DFT results

We ran HSE06 on the Nb(Hf)-Zr(Hf) complex in monoclinic hafnium oxide (P2_1/c, #14) (charge 0, spin 1/2, about C1 symmetry, nucleus: Hf with 7 O at 2.05 to 2.24 Å, 3.39 Å from the atom with the most spin) and found that its atomic spin population (Voronoi partitioning) is 0.005 electrons and its d contribution to the site's PAW-sphere spin magnetisation is 0.005 electrons. We ran PBEsol on HSE06 geometries on the B(Si)-Ni(i) complex in c-silicon (charge 0, spin 1/2, about Cs symmetry, nucleus: Ni with 1 B at 2.10 Å and 7 Si at 2.44 to 2.77 Å, part of the defect and with the most spin) (remark: another electronic state than HSE06's) and found that its atomic spin population (Voronoi partitioning) is 0.074 electrons. When a Fe(Si) center in 3C-silicon carbide (F-43m, #216) (3C polytype, charge +2, spin 1, about Td symmetry, nucleus: C with 4 Si at 1.88 to 1.90 Å, 4.74 Å from the atom with the most spin, mean of 12 alike) is calculated with r²SCAN on HSE06 geometries (remark: may be spin-contaminated), the atomic spin population (Voronoi partitioning) is -0.010 electrons. We ran PBEsol on HSE06 geometries on P on In's site next to a vacancy of In in zinc-blende InP (F-43m) (charge 0, spin 1/2, about Cs symmetry, nucleus: P with 4 P at 2.18 to 2.27 Å, part of the defect, 6.6 Å from the atom with the most spin) (remark: a lower, rearranged state exists) and found that its atomic spin population (Voronoi partitioning) is 0.000 electrons. We ran HSE06 on the Si(Hf)-W(Hf) complex in HZO (HfZrO4) (Pc, #7) (polar orthorhombic phase, Hf and Zr in alternate (001) planes, charge 0, spin 1, about C1 symmetry, nucleus: W with 7 O at 1.97 to 2.37 Å, part of the defect and with the most spin) and found that its atomic spin population (Voronoi partitioning) is 1.498 electrons, its Ns↑ − Ns↓ in the atom's PAW sphere is 0.073 electrons, its net p-electron spin within the atom's projector augmented-wave sphere is 0.005 electrons, its d contribution to the site's PAW-sphere spin magnetisation is 1.442 electrons and its Nf↑ − Nf↓ in the atom's PAW sphere is 0.001 electrons. When the Sc(Zr)-Y(Zr) complex in monoclinic zirconia (charge -1, spin 1/2, about C1 symmetry, nucleus: Y with 7 O at 2.16 to 2.36 Å, part of the defect, 2.36 Å from the atom with the most spin) is calculated with DD-PBE0 on HSE06 geometries (remark: this charge is never the stable one), the atomic spin population (Voronoi partitioning) is -0.005 electrons. We ran r²SCAN on HSE06 geometries on the P(Si)-Si(Hf) complex in hafnon (hafnium silicate) (charge 0, spin 1/2, about C1 symmetry, nucleus: Hf with 8 O at 2.11 to 2.26 Å, 6.21 Å from the atom with the most spin) and found that its atomic spin population (Voronoi partitioning) is 0.001 electrons. When the Sb(Ge)-V(Ge) complex in germanium-I (at the measured lattice, charge 0, spin 1/2, about Cs symmetry, nucleus: Ge with 3 Ge at 2.47 to 2.57 Å, 3.64 Å from the atom with the most spin, mean of 2 alike) is calculated with r²SCAN on HSE06 geometries, the atomic spin population (Voronoi partitioning) is 0.011 electrons. We ran HSE06 on the Ga(Ti)-V(O) complex in rutile (titanium dioxide) (charge 0, spin 1/2, about C1 symmetry, nucleus: Ti with 6 O at 1.86 to 2.03 Å, 2.83 Å from the atom with the most spin) (remark: the defect's images may have set the spin's place) and found that its atomic spin population (Voronoi partitioning) is 0.081 electrons, its Ns↑ − Ns↓ in the atom's PAW sphere is 0.001 electrons and its d contribution to the site's PAW-sphere spin magnetisation is 0.081 electrons.